Computed values

the reaction BH2OCH(CH2N(CH3)2)(CH3)* → BHOCH(CH2N(CH3)2)(CH3)* + H* on Cu(111)
functional: optB88-vdW//rev-vdW-DF2
remark: the same calculation in rev-vdW-DF2 missed its lab check
activation barrier from the adsorbed reactant: 0.36 eV
energy of the transition state relative to the gas-phase reactant: -0.28 eV

a free-standing (-111) film of 5 cation layers cut from monoclinic (P21/c) HfO2, with 5 H2O taken up on each face per 44 Å² cell
functional: r²SCAN+rVV10
remark: not checked against measurements
spacing between cation layers 1 and 2 (counted from the surface, mean of both faces): 3.131 Å
spacing between cation layers 2 and 3 (counted from the surface, mean of both faces): 3.139 Å

Al at the Ir Σ3 (112)[1$\bar{1}$0] symmetric tilt GB (fcc), one solute atom per 0.72 nm²
functional: RPBE
remark: only its sign in r2SCAN was checked against measurements
Rice-Wang change in the work of separation per solute atom (negative if embrittling) (solute left where the cleavage finds it): -0.35 eV

gas-phase reaction Mn2(CO)10 → 2 Mn(CO)5
functional: a collision-limit estimate on ωB97M-V//PBE0-D3(BJ)
remark: not checked against measurements; unsure, as CCSD(T) disagrees; the dimer is a loose pair
log10 of an upper bound on the high-pressure rate constant in s⁻¹ (200 °C): 3.5
log10 of an upper bound on the high-pressure rate constant in s⁻¹ (300 °C): 6.5
log10 of an upper bound on the high-pressure rate constant in s⁻¹ (400 °C): 8.7

first TS on the Si–Sn cleavage pathway for water attack on the SiGeSn model cluster SiH$_{3}$-SnH$_{3}$ in aqueous solution, 3 further explicit waters, in pure water, direct path with no adduct; at this point: Si-O forms, Si-Sn breaks and H transfer
functional: B3LYP-D4/C-PCM
Si-Sn distance (bond to the leaving group): 3.405 Å
magnitude of the imaginary frequency: 490 cm-1
Si-O distance (forming bond): 1.738 Å
angle between the forming bond and the bond to the leaving group: 178 degrees

ZrO$_{2}$, tetragonal, S.G. P42/nmc, cation sites 3.12% Ge and 3.12% Ti, stress-free, one quasi-random Zr30GeTiO64 cell
functional: r2SCAN
remark: not checked against measurements
shortest edge of the pseudocubic cell: 5.082 Å
middle edge of the pseudocubic cell: 5.083 Å
longest edge of the pseudocubic cell: 5.236 Å

second intermediate in the aqueous cleavage of the Si-O bond of SiF3-OB(OH)2 (a cluster model of borosilicate glass) by F⁻, 3 further explicit waters, etchant at 1 mol/L, associative path; at this point: adduct
functional: B3LYP-D4/C-PCM
Si-O distance (bond to the leaving group): 1.724 Å

a-SiO$_{2}$ with a surface OH coverage of 4.1 per nm², methoxo(methyl)bis(methylcyclopentadienyl)hafnium adsorbed on a full inhibitor layer of (dimethylamino)trimethylsilane (bound by SiMe3(NMe2) + H* → SiC3H9* + C2H7N; 2.8 per nm²), less one molecule per cell,, 1.45 nm² cell, gas at 10 Pa
functional: transition-state theory on rev-vdW-DF2//r²SCAN+rVV10
remark: not checked against measurements; one patch of a glass that a learned potential made; the slab has a lower form; with estimated vibrations
log10 of the equilibrium fractional coverage by the intact molecule, ignoring reactions (250 °C): -7.5

gaseous SeOF2⁻, doublet, anion of: difluorooxoselenium
functional: ωB97X-D3(BJ)
Se-O distance: 1.625 Å
Se-F distance (center to ligand): 1.946 Å
F-Se-F angle: 169 degrees
smallest F-Se-O angle: 95 degrees
largest F-Se-O angle: 96 degrees

otherwise H-terminated GaN(0001) with one Sc atom substituted at the nearest equivalent top-layer site not bonded to the reaction site, reaction NH3(g) + CH3* → NH2* + CH4(g) (exchange with a surface group; the molecule's H atom bonds to the surface group's C atom, and the rest of the molecule stays on the surface) at a surface Ga atom, H on three top atoms in four, a neighbouring Ga bears H, 1.05 nm² cell
functional: r²SCAN+rVV10
remark: not checked against measurements; the surface rearranged as it relaxed
adsorption energy before reaction (negative if bound): -1.06 eV
reaction energy (from the separated reactants to the separated products): 0.22 eV
reaction energy (from the separated reactants to the adsorbed products, before desorption): 0.34 eV

amorphous Ga$_{2}$O$_{3}$ (a-Ga$_{2}$O$_{3}$), O atom (of those within 4 Å) whose 1s level changes most at an O vacancy (charge 0)
functional: r²SCAN with a full core hole
remark: such values missed their lab check; a learned potential made the glass; some sites include a lasting rearrangement of the glass
shift of the onset of the O K-edge absorption (relative to the same atom without the defect, mean over 17 sites): -0.38 eV
shift of the onset of the O K-edge absorption (relative to the same atom without the defect, lowest of 17 sites): -1.22 eV
shift of the onset of the O K-edge absorption (relative to the same atom without the defect, highest of 17 sites): 0.51 eV
scatter (1σ) of the shift of the onset of the O K-edge absorption (over 17 sites): 0.46 eV
shift of the onset of the O K-edge absorption (relative to the same atom without the defect, mean over the 12 sites where it's bonded to 3 Ga): -0.28 eV
shift of the onset of the O K-edge absorption (relative to the same atom without the defect, mean over the 3 sites where it's bonded to 4 Ga): -0.27 eV

nitrogen vacancy near the SiO$_{2}$/GaN(1$\bar{1}$00) interface, 3.3 Å into the GaN from interface 1, total charge +2, reaction: H in the N vacancy → the vacancy + H on a nearby anion
functional: r²SCAN + transition-state theory with a kT/h prefactor
remark: one path at one site in one model; not checked against measurements
log10 of the zero-point-corrected forward rate per second (at 125 °C): -11.8
log10 of the zero-point-corrected forward rate per second (at 400 °C): -1.5
log10 of the zero-point-corrected reverse rate per second (at 125 °C): 1.2
log10 of the zero-point-corrected reverse rate per second (at 400 °C): 6.2